DFT results

BaLa3O3 in Pm | DFT-r2SCAN | calculated density 5.49 g/cm^3 | formation energy ΔEcp relative to the most competing phases 37 meV/atom | crystal binding energy relative to isolated atoms 5.79 eV per atom | density of states at the Fermi level 0.22 per eV per atom